Simulation summary

[r²SCAN] LaCuIn (space group P-62m), (10-10) surface, ending in La over Cu: Δz of surface La (positive away from the slab center) = -0.19 angstrom
[r²SCAN] Ir₃Si (space group I4/mcm, No. 140), (1 0 1) surface plane, terminated by Ir over IrSi: Δz of surface Ir (positive away from the slab center) = -0.14 angstrom
[r2SCAN+U] cobalt chromite spinel, (1 1 0) surface plane, terminated by a half layer of O over a half layer of Cr, a half layer of O and CoCrO₂: Δz of surface O (positive away from the slab center) = -0.05 angstrom
[r²SCAN] SrCr2As2 (space group I4/mmm), (103) surface, ending in Cr over As: Δz of surface Cr (positive away from the slab center) = -0.14 angstrom
[r²SCAN] CsOH·2H2O (space group Pca21), (100) surface, ending in OH over H and OH: Δz of surface O (positive away from the slab center) = -0.35 angstrom, Δz of surface H (positive away from the slab center) = -0.32 angstrom
[r2SCAN+rVV10] Cs₃CdCl₅ (space group I4/mcm, No. 140), (1 0 0) surface plane, terminated by CsCl₂ over CsCdCl: Δz of surface Cl (positive away from the slab center) = 0.02 angstrom, Δz of surface Cs (positive away from the slab center) = 0.04 angstrom
[r²SCAN] Li₂Ca (space group Fd3̄m, No. 227), (1 0 0) surface plane, terminated by a half layer of Li over Ca: Δz of surface Li (positive away from the slab center) = -0.21 angstrom
[r²SCAN] KMgPO₄·H₂O (space group Pmn2₁, No. 31), (1 1 0) surface plane, terminated by H over O and O: Δz of surface H (positive away from the slab center) = -0.29 angstrom